Calculated properties

LDA predicts that (Pb, F) co-doped anatase TiO2 (1 Pb_Ti + 2 F_O in 8 f.u.) (lowest arrangement found, stress-free) (remark: the same calculation in r2SCAN+rVV10 missed its lab check; these methods wrongly put other TiO2 phases below rutile) has an energy relative to rutile of -135.9 meV per formula unit.
r2SCAN+rVV10 predicts that brookite TiO2 (stress-free) (remark: this method missed its lab check; these methods wrongly put other TiO2 phases below rutile; the brookite cell's phonons weren't tested) has an energy relative to rutile of -15.7 meV per formula unit.
PBEsol gives anatase-type TiO2 with Ti-site co-doping by 2 Mg and 4 Ta per 12 formula units (lowest arrangement found, stress-free) (remark: the same calculation in r2SCAN+rVV10 missed its lab check; these methods wrongly put other TiO2 phases below rutile) an energy relative to rutile of -38.6 meV per formula unit.
HSE06 on r2SCAN+rVV10 geometries predicts that anatase TiO2 with 4 Zr for Ti in 8 formula units (one quasi-random cell, stress-free) (remark: the same calculation in r2SCAN+rVV10 missed its lab check; these methods wrongly put other TiO2 phases below rutile) has an energy relative to rutile of -102.1 meV per formula unit.
LDA gives anatase-phase TiO2 with 2 Sc substituted for Ti and 1 O atom removed in a cell of 16 formula units (lowest arrangement found, stress-free) (remark: the same calculation in r2SCAN+rVV10 missed its lab check; the rutile cell can't hold a distortion that may lower it; these methods wrongly put other TiO2 phases below rutile) an energy relative to rutile of -18.2 meV per formula unit.
LDA gives Sn-substituted brookite TiO2 (2 Sn replacing Ti per 8 formula units) (one quasi-random cell, stress-free) (remark: the same calculation in r2SCAN+rVV10 missed its lab check; these methods wrongly put other TiO2 phases below rutile; the brookite cell's phonons weren't tested) an energy relative to rutile of 11.6 meV per formula unit.
r2SCAN+rVV10 gives Y/P-substituted TiO2 with the α-PbO2 crystal structure (1 Ti-site Y and 1 Ti-site P per 8 f.u.) (lowest arrangement found, stress-free) (remark: this method missed its lab check; the α-PbO2-type cell is partly reconstructed; these methods wrongly put other TiO2 phases below rutile; the α-PbO2-type cell's phonons weren't tested) an energy relative to rutile of -55.6 meV per formula unit.
PBEsol predicts that α-PbO2-like TiO2 with 1 Ti → Ca and 1 O vacancy per 8-formula-unit cell (lowest arrangement found, stress-free) (remark: the same calculation in r2SCAN+rVV10 missed its lab check; the α-PbO2-type cell is partly reconstructed; these methods wrongly put other TiO2 phases below rutile; the α-PbO2-type cell's phonons weren't tested) has an energy relative to rutile of -51.2 meV per formula unit.
LDA gives α-PbO2-type TiO2 with 1 Be for Ti and 1 O vacancy in 12 formula units (lowest arrangement found, stress-free) (remark: the same calculation in r2SCAN+rVV10 missed its lab check; these methods wrongly put other TiO2 phases below rutile; the α-PbO2-type cell's phonons weren't tested) an energy relative to rutile of -14.6 meV per formula unit.
LDA predicts that anatase-type TiO2 with Ti-site co-doping by 1 Ga and 1 P per 8 formula units (lowest arrangement found, stress-free) (remark: the same calculation in r2SCAN+rVV10 missed its lab check; these methods wrongly put other TiO2 phases below rutile) has an energy relative to rutile of 22.0 meV per formula unit.
LDA gives an anatase cell of 16 TiO2 units with Sc occupying 3 of the Ti sites and 1 of the interstitial sites (lowest arrangement found, stress-free) (remark: the same calculation in r2SCAN+rVV10 missed its lab check; the rutile cell can't hold a distortion that may lower it; these methods wrongly put other TiO2 phases below rutile) an energy relative to rutile of -13.6 meV per formula unit.
r2SCAN+rVV10 predicts that Mg-doped anatase TiO2 with 2 Mg substituting for Ti and 2 oxygen vacancies per 8 formula units (lowest arrangement found, stress-free) (remark: this method missed its lab check; the rutile cell is probably only metastable; the anatase cell is probably only metastable; the anatase cell is partly reconstructed; these methods wrongly put other TiO2 phases below rutile) has an energy relative to rutile of -217.5 meV per formula unit.
r2SCAN+rVV10 predicts that α-PbO2-type TiO2 co-doped with 1 Lu on Ti sites and 1 F on O sites in 8 formula units (lowest arrangement found, stress-free) (remark: this method missed its lab check; these methods wrongly put other TiO2 phases below rutile; the α-PbO2-type cell's phonons weren't tested) has an energy relative to rutile of -32.5 meV per formula unit.
LDA gives α-PbO2-type TiO2 with 2 Sr for Ti and 2 O vacancies in 8 formula units (lowest arrangement found, stress-free) (remark: the same calculation in r2SCAN+rVV10 missed its lab check; the rutile cell is probably only metastable; the rutile cell is partly reconstructed; functionals give different forms of the rutile cell; the α-PbO2-type cell is probably only metastable; the α-PbO2-type cell is partly reconstructed; these methods wrongly put other TiO2 phases below rutile; the α-PbO2-type cell's phonons weren't tested) an energy relative to rutile of 55.7 meV per formula unit.
LDA gives α-PbO2-type TiO2 with 1 Al for Ti and 1 Cl for O in 16 formula units (lowest arrangement found, stress-free) (remark: the same calculation in r2SCAN+rVV10 missed its lab check; the rutile cell can't hold a distortion that may lower it; these methods wrongly put other TiO2 phases below rutile; the α-PbO2-type cell's phonons weren't tested) an energy relative to rutile of -5.4 meV per formula unit.
HSE06 on r2SCAN+rVV10 geometries predicts that anatase TiO2 with 4 Ga for Ti and 2 O vacancies in 8 formula units (lowest arrangement found, stress-free) (remark: the same calculation in r2SCAN+rVV10 missed its lab check; the rutile cell is probably only metastable; the anatase cell is probably only metastable; the anatase cell is partly reconstructed; these methods wrongly put other TiO2 phases below rutile) has an energy relative to rutile of -226.7 meV per formula unit.